| Formula | Space group | System | Functional | Work function [eV] | measured |
|---|---|---|---|---|---|
| corundum-type Ti2O3 | R-3c | (0001) surface, 6.9 Å film | DFT-PBE | 3.2 | Ti2O3 (R-3c): work function 3.9 eV (single crystal, (10-12) face, UHV cleaved) |
| MgPb | C2/m | (001) surface, 16.1 Å film | DFT-PBE | 3.9 | - |
| (0 0 1)-oriented MoCo2B4 surface | Immm, #71 | 12.4 Å film | DFT-r2SCAN | 5.0 | - |
| (1 1 0)-oriented MnP-type nickel germanide surface | - | 8.7 Å film | DFT-PBEsol | 4.6 | - |